Calculated properties

1. MgGeF4 (P1), 2D sheet, 2L: HSE06 valence band maximum below the vacuum level 7.43 eV
2. TeP2O6F2 (P-3), 2D sheet, 2L: mTASK valence band maximum below the vacuum level 7.10 eV
3. AuAgCs2Te2 (11-20) (P-6m2), 4.7 Å thin film: HSE12 valence band maximum below the vacuum level 4.32 eV
4. SnCsFBr2 (010) (P2_1/m), 10.9 Å thin film: HISS+SOC valence band maximum below the vacuum level 5.73 eV